Formula & Symmetry & System & Method & Remark & Result \\
\hline
the gas-phase dissociative electron attachment e⁻ + MgH(iPr) → Mg(iPr) + H⁻ & - & - & CCSD(T)//ωB97X-D3(BJ) & not checked against measurements & thermochemical reaction threshold ΔE(0 K) 2.19 eV \\
one sulfur atom replacing aluminum in the uppermost plane of the aluminum-terminated (001) face of theta-CuAl$_{2}$ & - & - & BEEF-vdW on rescaled rev-vdW-DF2 geometries & the same calculation in rev-vdW-DF2 missed its lab check on pure metals; metastable, as the impurity lies lower away from the site & energy to replace one aluminum atom with sulfur, using gaseous H$_{2}$S minus H$_{2}$ as the source and solid aluminum as the sink -0.56 eV; E$_{segr}$ from a like site at 4.7 Å depth to this site (negative if exothermic) -1.24 eV \\
La3Pt3Bi4 & I-43d & r2SCAN structure & LAK + Boltzmann transport with a constant mean free path & the same calculation in r2SCAN missed its lab check; without dispersion, so weakly bound layers or chains may lie too far apart & apparent carrier concentration from the magnitude of the mean Hall coefficient at 295 K 2.15 ×10²² cm⁻³; Hall mobility per nanometre of carrier mean free path (T = 295 K) 0.721 cm²/Vs \\
2H-WSe2 (P63/mmc) with Ta on 3.12% of the W sites (5.0×10²⁰ cm⁻³) & - & bulk layered crystal, periodic array of neutral dopants, at the undoped r2SCAN+rVV10 lattice, no spin-orbit coupling & TASK on r²SCAN+rVV10 geometries & the same calculation in HSE06 missed its lab check & hole optical mass from rigid-band filling of the pure host to the same carrier concentration 0.836 m_0; unscreened ħω_p (undoped host, rigid bands, same hole concentration) 0.912 eV \\
aqueous [CoF3(OH)(H2O)2]⁻ & - & octahedral, singlet & ωB97M-V/SMD//B3LYP-D4 with 12 explicit outer waters & a species may have a lower form; a structure keeps a stray imaginary mode & combined IAO charge of all outer-sphere H2O molecules -0.22 e \\
amorphous oxide of Ga and Zn in the atomic ratio 1:5 & - & Zn atom (bonded to 4 O; 3.62 Å from the defect) at an O vacancy (charge 0; the missing O was bonded to 1 Ga and 2 Zn; nearest metals Ga at 1.6 Å, Zn at 1.6 Å, Zn at 1.7 Å, Zn at 3.2 Å and Ga at 3.3 Å) & LAK on r²SCAN geometries & such values missed their lab check; a learned potential made the glass & QCC C_Q for Zn-67 23.6 MHz \\
hexagonal Li1 Pt1 & P$\bar{6}$m2, hexagonal & DFT-r2SCAN optimised crystal structure & PBEsol & - & average Fermi velocity 9.23 ×10⁵ m/s \\
aqueous conversion of [In(C2O4)3]³⁻ (distorted octahedral, singlet, ligand bound by 6 carboxyl O) to [In(C2O4)3(H2O)]³⁻ (capped trigonal prismatic, singlet, ligand bound by 6 carboxyl O) & - & balanced by liquid water; ligand, in any protonation state: oxalate & LC-ωPBE-D3(BJ)/SMD//B3LYP-D4 with no outer waters & not checked against measurements & standard Gibbs energy change at 25 °C 28.4 kJ/mol \\
In-Ga-Zn oxide (amorphous, 2:3:1 metal atomic ratio) & - & O atom (bonded to 3 In at 2.09 to 2.16 Å), no defects, quench #1 & r²SCAN with semicore states & such values missed their lab check; a learned potential made the glass & ¹⁷O quadrupolar coupling constant C_Q 3.75 MHz \\
amorphous Al$_{2}$O$_{3}$ with 7.2 OH groups/nm² & - & Cl atom (bonded to Al; accepting an H bond from O; one of 2 alike) of intact adsorbed AlMeCl2, at a coverage of 0.90/nm² & PBEsol ΔSCF on r²SCAN+rVV10 geometries & its lab check passed, but had no case like this; one small patch, and a learned potential made the glass; the surface is metastable, as it has a lower form & binding energy E$_{b}$ of the chlorine 2p3/2 level with respect to the vacuum level of the surface without adsorbates (calibrated to one measured line) 204.36 eV \\
ZnMe2 adsorbed on Si(100)-(2×1), with one OH and one H on each dimer, and every OH on the same side of the row & - & coverage 0.85 per nm², intact & RPBE-D3//r²SCAN+rVV10 & not checked against measurements & adsorption energy, defined as E(adsorbate/surface) − E(surface) − E(free adsorbate) -0.44 eV \\
(101)-oriented alpha-cristobalite SiO$_{2}$ with 4.9 Q3 Si-OH surface sites per nm² & - & band of the twist of SiH2 bonded to two O (one mode per cell) at the reacting site after the step O-SiH3* + H2O → O-SiH2(OH)* + H2 (earlier: SiH3(NiPr2) binds at O-H and loses NiPr2 as HNiPr2), 1.6 nm² per periodic cell & r²SCAN+rVV10 & the product may have lower forms & relative contribution of the named vibration to the band 79 % \\
gas-phase EI fragmentation Mo(O)H$_{2}$ + e⁻ → [MoH$_{2}$]⁺ (rearrangement ion) + O + 2e⁻ & - & - & B2GP-PLYP-D3(BJ)//ωB97X-D3(BJ) & not checked against measurements & thermochemical reaction threshold ΔE(0 K) 13.60 eV \\
aqueous Si-O bond rupture in the Si(NH$_{2}$)(OH)$_{2}$-OSiH$_{3}$ cluster model of Si oxynitride with H$_{3}$PO$_{4}$ as the etching species & - & extra explicit waters: 3, etchant: 1 M, mechanism: associative & r²SCAN-D4/SMD//B3LYP-D4 & this method missed its lab check; the change with temperature is unreliable; probably overstates the barrier, as another protonated group would leave first & log10 of the Eyring rate constant per bond (s⁻¹) at 80 °C and 1 M etchant 3.2; log10 of the Eyring rate constant per bond (s⁻¹) at 160 °C and 1 M etchant 5.0 \\
nitrogen-on-oxygen substitutional defect in amorphous indium-gallium-zinc oxide (In:Ga:Zn molar ratio of 10:1:1) & - & averaged over sites & DD-PBE0 & a learned potential made the glass; not checked against measurements, and a related check on crystals missed; the sites that gave a value needn't be typical & reaction energy E$_{r}$ for occupying the vacant O site from ½N$_{2}$ (charge state going from 0 to -1, electron chemical potential at the CBM, negative if downhill) 0.69 eV; reaction energy E$_{r}$ for occupying the vacant O site from ½N$_{2}$ (charge state going from +2 to -1, electron chemical potential at the CBM, negative if downhill) 0.40 eV \\
the gas-phase dissociative electron attachment e⁻ + Mg(NCO)2 → Mg(NCO) + NCO⁻ & - & - & CCSD(T)//ωB97X-D3(BJ) & not checked against measurements & thermochemical reaction threshold ΔE(0 K) 1.24 eV \\
N in place of one Nb atom 4.6 Å below the Nb(110) surface & - & N relaxes off the site & rev-vdW-DF2 & - & vertical offset of N above the highest atoms of the clean substrate -4.60 angstrom; shift of N from its lattice site 1.60 angstrom; shortest N–Nb distance 2.12 angstrom; Bader charge on N -1.53 e; maximum atomic displacement d$_{max}$ in the host 0.43 angstrom \\
bare Mo(110) & - & ordered monolayer of the thiol C11H24S (R-SH → RS* + ½ H2, R = undecyl), 4.09 molecules per nm², 2 per cell & optB88-vdW on rev-vdW-DF2 geometries & not checked against measurements & reaction energy per molecule relative to the uncoated surface and gas-phase molecules (negative = favorable) -3.61 eV \\
cubic Ru1 Si1 & Pm$\bar{3}$m, cubic & jump of one matrix silicon atom into an adjacent vacant silicon site, jump vector (1, 0, 0) in fractional coordinates, jump length 2.91 Å & PBEsol & not checked against measurements & migration barrier 1.97 eV \\
gaseous PF4 & - & name: phosphorus tetrafluoride & binary-encounter-Bethe (BEB) theory on Hartree-Fock orbitals with an ωB97M-V threshold & not checked against measurements & 12 eV total electron ionisation (EI) cross-section 0.0569 Å²; 15 eV total electron ionisation (EI) cross-section 0.181 Å²; 20 eV total electron ionisation (EI) cross-section 0.465 Å²; 30 eV total electron ionisation (EI) cross-section 2.15 Å²; 50 eV total electron ionisation (EI) cross-section 4.32 Å²; 70 eV total electron ionisation (EI) cross-section 5.35 Å² \\
monoclinic As$_{2}$Se$_{3}$ & - & B-for-As substitution (B$_\text{As}$), Wyckoff position 4e, coordinated by 3 Se at 2.42 Å on average & DD-RSH-CAM & a charge may not be stable; a lower state may be missing & E(0/2−) - E$_{VBM}$ 2.11 eV; E$_{CBM}$ - E(0/2−) 0.07 eV \\
elementary step SiH$_{2}$F$_{2}$* + * → SiH$_{2}$F* + F* on tetragonal MoSi$_{2}$(112) with Si termination & - & - & r²SCAN+rVV10//rev-vdW-DF2 & the same calculation in rev-vdW-DF2 missed its lab check & forward barrier E$_{a}$,fwd, referenced to the adsorbed reactant 0.78 eV; E$_{TS}$ − E(gas-phase reactant) 0.51 eV \\
an O vacancy in amorphous In-Ga oxide (In:Ga = 1:1) & - & mean over sites, Fermi level at the conduction band minimum, against ½O2 & DD-PBE0 & a learned potential made the glass; not checked against measurements & ΔE$_{f}$ (charge +2) 3.88 eV \\
Mg-Zr co-doped wurtzite AlN with 8.33% Mg and 8.33% Zr on the cation sites & - & (0001) film, -3% biaxial strain, one Al$_{40}$Mg$_{4}$Zr$_{4}$N$_{48}$ SQS & HSE06 on r²SCAN+rVV10 geometries & this method missed its lab check & theoretical electronic band gap (counting any defect levels) 3.77 eV \\
gaseous Nb(NtBu)(OH)3⁻ & - & doublet, anion of: (tert-butylimido)trihydroxoniobium & ωB97X-D3(BJ) & - & niobium–nitrogen distance 1.798 angstrom; center-to-ligand d$_{min}$(Nb–O) 1.984 angstrom; longest Nb(center)–O(ligand) distance 2.044 angstrom; minimum N-Nb-O angle 112 °; maximum bond angle θ(N-Nb-O) 116 °; minimum O-Nb-O angle 81 ° \\
InGaZnO$_{4}$ in the R3m structure with 25% Lu occupancy of the Zn positions (dopant density 3.1×10²¹ cm⁻³) & - & Ga/Zn layer-ordered crystal, periodic neutral dopants, pristine r2SCAN cell, no SOC & HSE06 on r²SCAN geometries & not checked against measurements & doped-to-undoped band velocity ratio at the Fermi surface, corrected for supercell band folding 1.04; Bloch character of the unfolded band at the Fermi energy 97 %; Lu character of the band at the Fermi surface 2.2 %; replaced-atom character of the undoped band at the Fermi surface 2.0 % \\
body-centered cubic Ta & - & - & r²SCAN & not checked against measurements & ballistic conductance per unit area across the (001) plane 1.77 ×10¹⁵ S/m²; ballistic conductance per unit area across the (110) plane 1.71 ×10¹⁵ S/m²; ballistic conductance per unit area across the (111) plane 1.72 ×10¹⁵ S/m²; ⟨G/A⟩ in the ballistic limit, averaged over all plane normals 1.73 ×10¹⁵ S/m² \\
reaction SiH$_{2}$(NSi$_{2}$H$_{6}$)(g) + e⁻ → SiH$_{2}$⁻(g) + NSi$_{2}$H$_{6}$(g) & - & - & B2GP-PLYP-D3(BJ)//ωB97X-D3(BJ) & not checked against measurements & thermochemical reaction threshold ΔE(0 K) 2.84 eV \\
alpha-GeTe & - & Sn-for-Te substitution (Sn$_\text{Te}$) & DD-RSH-CAM + a hydrogenic model with r²SCAN's band mass & spin-orbit coupling matters here, and is left out; this method missed its lab check & acceptor ionization energy (0/−) 0.00 eV; E$_{CBM}$ - E(0/−) 0.55 eV; E(−/2−) - E$_{VBM}$ 0.00 eV; E$_{CBM}$ - E(−/2−) 0.55 eV \\
GaN capped with SiO$_{2}$ on its polar surfaces & - & O atom (bonded to 2 Si at 1.63 Å with an angle of 130°; 5.0 Å from the defect's centre; 4.4 Å into the amorphous SiO2 from the interface at the Ga face (0001) of GaN) at an O vacancy (charge 0; 3.6 Å into the amorphous SiO2 from the interface at the Ga face (0001) of GaN) in a stack & PBEsol ΔSCF on HSE06 geometries & atoms' shifts narrowly missed their lab check; one small model of the interface & O 1s core-level shift relative to the same atom in the defect-free structure -0.09 eV; initial-state term of ΔE$_{B}$(O 1s) relative to the same atom in the defect-free model -0.06 eV; core-hole screening contribution to the O 1s shift with respect to the same atom in the absence of the defect -0.03 eV \\
gas-phase dissociative ionization e⁻ + Mo(NtBu)2(NH2)2 → Mo(NtBu)2(NH2) + NH2⁺ + 2 e⁻ & - & - & ωB97M-V//ωB97X-D3(BJ) & not checked against measurements & thermochemical reaction threshold ΔE(0 K) 14.65 eV \\
the reaction Ir(CH2CHCHCH2)* → Ir(CH2CHCCH2)* + H* on Ir(211) & - & - & harmonic transition-state theory on RPBE//rev-vdW-DF2 & - & log10 of the forward rate coefficient in s⁻¹ at 200 °C 4.0; log10 of the forward rate coefficient in s⁻¹ at 300 °C 5.5; log10 of the forward rate coefficient in s⁻¹ at 400 °C 6.6; 300 °C reverse rate constant per site at unit coverages, log10(k/s⁻¹) 7.3 \\